DFT-r2SCAN predicts that the B_Ga-Be_i associate in GaN (charge +2, Cs symmetry, local vibrational mode: the 3rd highest of 13) has a share of the mode's kinetic energy (on the defect's B) of 0.50, a share of the mode's kinetic energy (on an N 1.56 Å from the defect's B) of 0.09, a share of the mode's kinetic energy (on an N 1.55 Å from the defect's B) of 0.08, a share of the mode's kinetic energy (on an N 1.46 Å from the defect's B) of 0.07, a share of the mode's kinetic energy (on the defect's Be) of 0.07 and an angle of the motion from the c axis (for the defect's B) of 89 degrees.
DFT-r2SCAN gives the Cl_C-P_Si associate in 4H-SiC (P6_3mc, No. 186) (4H polytype, charge 0, Cs symmetry, local vibrational mode: the 3rd highest of 3, mostly of atoms other than the defect's P, in a phonon gap) a share of the mode's kinetic energy (on the defect's P) of 0.04.